LaMo2Si2C (P4/mmm) / PBEsol / near-Fermi-level density of states (DOS, window half-width ≈ 0.2 eV): 0.486 states/eV per atom / shear modulus (VRH average): 109.8 GPa / modulus of elasticity (Hill average): 273.8 GPa / second-order elastic constant C11: 405.7 GPa / second-order elastic constant C12: 91.08 GPa / second-order elastic constant C13: 85.79 GPa
Hf3Zn2In (P4/mmm) / r2SCAN / ΔE_f: -0.20 eV/atom
Mg3BAsO3 (P63/mmc) / r2SCAN50 / calculated bandgap energy: 3.62 eV
SrGe2Br5Cl (Cm) / PET-OMAD-S (machine-learned potential) / minimum optical phonon frequency ω_min at the Γ point (imaginary modes negative): -63.17 cm⁻¹
HfZrSnSe6 (P312) / HSE06+D3(BJ) / ΔE_f: -1.11 eV/atom
TaAuZn2 (Fm-3m) / WC / ΔE_f: 0.14 eV/atom
BaH2CdO2Cl2 (P3m1) / mBEEF / average electron effective mass: 0.55 m₀
VWTi2Si4 (Pmm2) / optB88-vdW / near-Fermi-level density of states (DOS, window half-width ≈ 0.2 eV): 0.570 states/eV per atom
RbCdGaBr6 (P312) / PBEsol (remark: doubtful) / directionally averaged hole effective mass (harmonic mean): 1.919 m₀
Ca6Mg2C (Fm-3m) / PET-OMAD-S (machine-learned potential) / bulk modulus B: 24 GPa
FeNbF6 (Fm-3m), under biaxial strain of -0.5% in the (001) plane / PET-OMat-S (machine-learned potential) (remark: without LO-TO splitting) / maximum zone-center phonon frequency (no LO-TO splitting): 630 cm⁻¹
NaLiTeO4 (I-4), +1.6% [110] uniaxial strain / mTASK / calculated bandgap energy: 5.26 eV
Ni3Sn4 (C2/m), +2.4% shear strain between [010] and [100] / GAM / near-Fermi-level density of states (DOS, window half-width ≈ 0.2 eV): 0.433 states/eV per atom / E(ε) − E(0): 1.310 meV atom⁻¹ / shearing stress (τ): 0.952 GPa
Ru4RhAg (P-6m2) / HSE06 / calculated bandgap energy: 0.00 eV
YNiSb (P63/mmc) / PET-OMat-S (machine-learned potential) / ΔE_f: -0.82 eV/atom
MgHg2O3 (P3m1) / mBJ / calculated bandgap energy: 0.15 eV
Cu3Al3SiSe8 (P-4) / PET-OMAD-S (machine-learned potential) / shear modulus (VRH average): 26.59 GPa / modulus of elasticity (Hill average): 69.16 GPa / second-order elastic constant C11: 79.91 GPa / second-order elastic constant C12: 42.08 GPa / second-order elastic constant C13: 49.34 GPa / second-order elastic constant C33: 79.88 GPa
MgIn3O (Pm-3m) / WC / near-Fermi-level density of states (DOS, window half-width ≈ 0.4 eV): 0.468 states/eV per atom
CV2 (P-3m1) / PET-MAD-S 1.6 (machine-learned potential) / ΔE_f: -0.60 eV/atom [lab value: CV2 (phase not stated): formation enthalpy -147.4 kJ/mol]
La2IrAg (P4/mmm) / r2SCAN+D3(BJ)+SOC / ΔE_f: -0.44 eV/atom
Sc2In2YN5 (R3m) / r2SCAN+D3(BJ)-ATM / calculated bandgap energy: 1.59 eV
As2Se3 (C2/m), -1.5% [010] uniaxial strain / HSE06+D3(BJ) (remark: without LO-TO splitting) / maximum zone-center phonon frequency (no LO-TO splitting): 267 cm⁻¹
Sn4AsIBr4 (Cm) / HSE06 / ΔE_f: -0.57 eV/atom
CsIrSe2 (P-3m1) / AK13 / average electron effective mass: 0.60 m₀